Q: What does r2SCAN meta-GGA give for Hf2AlSn3 in Amm2?
A: The nearest neighbours (Al–Sn) is 2.88 Å and the nearest neighbours (Hf–Sn) is 2.92 Å.

Task: estimate the r2SCAN+rVV10 result for K₃Y₃USe₈ in R3̄m.
Answer: mean Bader charge (K) 0.81 e, mean Bader charge (Y) 1.97 e, mean Bader charge (U) 1.99 e and mean Bader charge (Se) -1.29 e

Task: estimate the r2SCAN+U result for LiVO(CO3) in P21/c.
Answer: electron mass (along a) 3.7 m_e, electron mass (along b) 13 m_e and electron mass (along c) 22 m_e

Task: estimate the r2SCAN+U result for MgV₂O₂F₆ in P1.
Answer: computed least direct gap 1.24 eV

Q: What does r2SCAN + spin-orbit coupling give for AgInSn₂Br₆ in R3?
A: The valence spin splitting is 0.00 meV, the valence spin splitting coefficient α is 0.14 eV Å, the conduction spin splitting is 64 meV and the conduction spin splitting coefficient α is 0.56 eV Å.

Task: estimate the r2SCAN meta-GGA result for BaGe₂O₂N₂ in Pbcn.
Answer: electron density of states mass 0.99 m_e, effective density of conduction states at 300 K 2.5e+19 per cm³, distance to the next conduction band 0.00 eV, hole mass 2.0 m_e, hole density of states mass 2.6 m_e and effective density of valence states at 300 K 1e+20 per cm³

Task: estimate the r2SCAN+rVV10 result for C22H12N6NiS4 in P-1.
Answer: bulk over shear modulus 2.73, longitudinal sound speed 3.66 km/s, transverse sound speed 1.82 km/s, mean sound speed 2.04 km/s, Debye temperature 267 K and minimum lattice thermal conductivity 0.78 W/(m K)

Q: What does r2SCAN meta-GGA give for PtAuF₆ in P1̄?
A: The sizes of spin moments (with spin-orbit coupling, Au) is 0.53 μB and the net spin moment (with spin-orbit coupling) is 0.94 μB per formula unit.

Task: estimate the r2SCAN+rVV10 result for C₈H₁₁NO₂S in P1̄.
Answer: mean Bader basin volume (C) 10.6 Å³, mean Bader basin volume (H) 6.0 Å³, mean Bader basin volume (O) 17.8 Å³, mean Bader basin volume (N) 13.1 Å³ and mean Bader basin volume (S) 5.5 Å³

Task: estimate the r2SCAN+rVV10 result for Nb3SeI6Br in P3m1.
Answer: field gradient Vzz (Nb) -7.68 ×10²¹ V/m², field gradient's asymmetry (Nb) 0.00, quadrupole coupling size (Nb) 59.4 MHz, highest NQR line (Nb) 9.90 MHz, field gradient Vzz (Se) -3.02 ×10²¹ V/m² and field gradient's asymmetry (Se) 0.00

Task: estimate the r2SCAN meta-GGA result for ZrRh₆Ge₃P in P6̄m2.
Answer: mean Bader basin volume (Zr) 14.8 Å³, mean Bader basin volume (Rh) 15.8 Å³, mean Bader basin volume (Ge) 13.5 Å³ and mean Bader basin volume (P) 11.6 Å³

Task: estimate the r2SCAN+U result for RbIn₂NpCl₆ in R3.
Answer: formation energy -1.78 eV per atom

Task: estimate the r2SCAN meta-GGA result for Ca3IrO6 in P21/c.
Answer: largest spin moment within a sphere 1.17 μB and best other order less best altermagnet -0.3 meV per magnetic atom

Q: What does r2SCAN meta-GGA give for NiRh5Se8 in F-43m?
A: The mean Bader basin volume (Ni) is 14.6 Å³, the mean Bader basin volume (Rh) is 16.3 Å³ and the mean Bader basin volume (Se) is 21.5 Å³.

Task: estimate the r2SCAN meta-GGA result for SrIn₄Ga in Cmcm.
Answer: field gradient Vzz (Sr) 1.56 ×10²¹ V/m², field gradient's asymmetry (Sr) 0.68, quadrupole coupling size (Sr) 11.5 MHz, highest NQR line (Sr) 1.85 MHz, field gradient Vzz (Ga) 1.16 ×10²¹ V/m² and field gradient's asymmetry (Ga) 0.78

Task: estimate the HSE06 hybrid DFT result for titanite-type CaAlSiO₄F.
Answer: computed least direct gap 7.27 eV and computed band gap with spin-orbit coupling 7.27 eV

Task: estimate the r2SCAN meta-GGA result for Sr₂AgNpO₆ in C2/m.
Answer: mean Bader basin volume (Ag) 15.9 Å³, mean Bader basin volume (Sr) 17.3 Å³, mean Bader basin volume (Np) 13.9 Å³ and mean Bader basin volume (O) 14.4 Å³

Q: What does r2SCAN meta-GGA give for FeNiIr in Imm2?
A: The mean Bader charge (Fe) is 0.64 e, the mean Bader charge (Ni) is 0.06 e and the mean Bader charge (Ir) is -0.70 e.

Task: estimate the r2SCAN meta-GGA result for Sr₄Pt₂Ga₃ in C2/m.
Answer: mean Bader charge (Sr) 1.20 e, mean Bader charge (Pt) -1.62 e and mean Bader charge (Ga) -0.53 e

Q: What does r2SCAN meta-GGA give for CuZn₂MnS₄ in I4̄2m?
A: The mean Bader basin volume (Cu) is 13.5 Å³, the mean Bader basin volume (Zn) is 13.0 Å³, the mean Bader basin volume (Mn) is 13.1 Å³ and the mean Bader basin volume (S) is 25.5 Å³.

Q: What does r2SCAN meta-GGA give for Li₂Pb(OH)₆ in P2₁/c?
A: The hole mass (along b) is 8.0 m_e, the hole mass (at 2° from a) is 8.2 m_e and the hole mass (at 2° from the normal to the ab plane) is 32 m_e.

Task: estimate the r2SCAN meta-GGA result for La₃Rh₂IrSn₃ in P6̄2m.
Answer: resistivity times mean free path along worst axis 22.4 ×10⁻¹⁶ Ω m²

Q: What does r2SCAN meta-GGA give for Sc2Cr2Ge2C in I4/mmm?
A: The electrons per atom (filled shells, Ge 4p) is 3.3, the band centre from the Fermi level (filled shells, Ge 4p) is -2.80 eV, the electrons per atom (filled shells, C 2p) is 3.4 and the band centre from the Fermi level (filled shells, C 2p) is -4.10 eV.

Q: What does r2SCAN meta-GGA give for PtAl₃ in P2₁/m?
A: The width of hyperbolic range is 0.00 eV and the mean interband ε2 from 800 to 2500 nm is 31.

Task: estimate the r2SCAN meta-GGA result for SrYCu₂ in P4/mmm.
Answer: volume 23.6 Å³ per atom

Q: What does r2SCAN meta-GGA give for La₃Mg₂TaO₉ in P2₁/c?
A: The electron density of states mass is 8.2 m_e, the effective density of conduction states at 300 K is 5.9e+20 per cm³, the distance to the next conduction band is 0.00 eV, the hole mass is 2.8 m_e, the hole density of states mass is 4.9 m_e and the effective density of valence states at 300 K is 2.7e+20 per cm³.

Task: estimate the r2SCAN meta-GGA result for Ac(OH)₂Br in P2₁/m.
Answer: computed least direct gap with spin-orbit coupling 5.01 eV

Task: estimate the r2SCAN meta-GGA result for Li4CrU3S8 in C2/m.
Answer: band centre from the Fermi level (filled shells, S 3p) -3.89 eV

Q: What does r2SCAN meta-GGA give for MgAg₄P₂ in R3̄m?
A: The volume is 17.6 Å³ per atom.

Task: estimate the r2SCAN+rVV10 result for In₃Te in I4/mmm.
Answer: reflectance (450 nm) 68 %, reflectance (550 nm) 70 %, reflectance (633 nm) 70 % and reflectance (650 nm) 69 %

Task: estimate the r2SCAN+rVV10 shifted to the HSE06 gap result for C₁₂H₉BrO in Cc.
Answer: refractive index at long wavelengths 1.81, electronic permittivity 3.27, refractive index at 589 nm 1.86, birefringence at long wavelengths 0.367, birefringence at 589 nm 0.414 and Abbe number 22

Q: What does r2SCAN meta-GGA give for NbVMo₃ in Cmcm?
A: The plasma frequency is 6.79 eV, the rms Fermi velocity is 6.94 ×10⁵ m/s, the resistivity times mean free path is 8.01 ×10⁻¹⁶ Ω m², the lowest plasma frequency is 6.07 eV, the highest plasma frequency is 7.28 eV and the resistivity times mean free path along best axis is 7.12 ×10⁻¹⁶ Ω m².